HSE06 predicts that the (100) surface plane of Ag<sub>2</sub>CuInSe<sub>4</sub> [#121] (3.6 Å slab) has a calculated E<sub>gap</sub> of 0.75 eV.